Simulation summary

| Formula | Space group | experiment | Method | Formation energy [eV per atom] |
|---|---|---|---|---|
| BaRh | P6₃/mmc | - | rev-vdW-DF2 | -0.17 |
| galaxite (MnAl₂O₄) | - | formation enthalpy = -2100 kJ/mol (298 K) | r2SCAN+rVV10 | -2.98 |
| In₂Se₃ | P3̄m1 | In2Se3 (hexagonal): formation enthalpy = -343 kJ/mol | HSE06+D3 | -0.61 |
| Ca₂Ni₁₂As₇ | P6̄ | - | r²SCAN | -0.49 |
| ZnBe₃Se₄ | R3m | - | r²SCAN | -0.88 |
| Cd₂ScSbO₆ | P2₁/c | - | r²SCAN | -2.09 |
| Ba2In2Se5 | Pbca | - | r²SCAN | -1.52 |
| Gd3YV4O16 | C222 | - | r2SCAN+U | -3.19 |
| Ta2Te3 | C2/m | - | rev-vdW-DF2 | -0.33 |
| Na₆CdCl₈ | Fm3̄m | - | r²SCAN | -1.96 |
| TmCoGe | Pnma | - | r²SCAN | -0.68 |
| Fe₂Ge | P6̄2m | - | r²SCAN | 0.04 |